Calculated properties

Within r2SCAN+rVV10, cubic Xe(111) grown on hexagonal Si3N4(10-10) is found to have a separation work of 0.222 J/m^2, a shortest distance across the interface of 3.62 Å and an interface dipole barrier of -0.233 eV.
hexagonal Zr5Al3C(10-11) grown on trigonal Sm2O2Se(01-11) was studied in r2SCAN+rVV10, where its shortest distance across the interface equals 1.82 Å and its interface dipole barrier equals 0.849 eV.